Calculated properties

Compound; System; Functional; Remark; EB(Ti 2p3/2) (EF = 0, calibrated to one experimental line) [eV]
bare C54-TiSi2(001); "surface Ti atom (bonded to H and 7 Si, and to C and Ga of the adsorbate; level with the adsorbate-free surface's top heavy atom) beside reacted GaEt3 (split into C4H10Ga (on Si and Ti) and C2H5 (on Si and Ti)), coverage 0.64 per nm²"; r²SCAN ΔSCF on r²SCAN+rVV10 geometries; "its lab check passed, but had no case like this; the thin slab distorts; the surface is metastable, as it has a lower form; its calibration, in a metal, may not carry over; other products may be lower"; 453.83
clean TiN(100) slab; "surface Ti atom (bonded to 5 N and H; 0.1 Å below the adsorbate-free surface's top heavy atom) beside intact adsorbed SiHCl3, θ = 0.86 nm⁻²"; PBEsol ΔSCF on r²SCAN+rVV10 geometries; "its lab check passed, but had no case like this; its calibration, in a metal, may not carry over; at best metastable, as a reacted form is lower"; 454.72